PBEsol gives the band of the C-H stretch of CH3 bonded to N (one mode per cell) at the reacting site after the step Si-H* + Hf(NEtMe)4 → Si-NEtMe* + HfH(NEtMe)3 on Si(100)-(2×1):H with one H bonded to each Si of every dimer (1.2 nm² cell) (remark: the product may have lower forms) a harmonic vibrational frequency of 2961 cm^-1.
PBEsol predicts that the band of the O-H stretch of weakly hydrogen-bonded OH bonded to Si (4 modes per cell) at the reacting site before the step O-H* + MoOCl4 → O-MoOCl3* + HCl on (101)-oriented alpha-cristobalite SiO2 with 4.9 Q3 Si-OH surface sites per nm² (1.6 nm² cell) (remark: such values missed their lab check in r2SCAN+rVV10) has a mean harmonic wavenumber weighted by IR intensity of 3490 cm^-1.